Calculated properties

Calculations on an O atom (bonded to 2 Ga and 2 Zn; to 1 In, 1 Ga and 1 Zn without the defect; 3.91 Å from the defect) at interstitial H (charge -1; as a hydroxyl; nearest metals Ga at 2.4 Å, Ga at 2.4 Å, In at 2.6 Å, In at 2.7 Å and In at 2.9 Å) in a-InGaZnO$_4$ (cooling rate 3 K/ps) with r2SCAN meta-GGA (remark: not checked against measurements; a learned potential made the glass; metals trap two of the electrons, and in HSE06 such forms are almost never as stable as charge +1; without the cell's charged background, about 0.2 eV higher per unit of positive charge; with the core hole its sign may differ) yield an initial-state O 1s binding energy relative to the average for oxygen in the defect-free film of -0.64 eV and an initial-state contribution to the O 1s binding energy shift, referenced to the same atom with no defect present of -0.58 eV.